Computed values

PBE gives N_O (site 3 of 3) in huntite-type Fe3YB4O12 [R32] (8.33% N doping) (remark: not the ground state) a total magnetic moment per cell of 13.93 μB and a highest spin moment of any atom of 4.066 μB.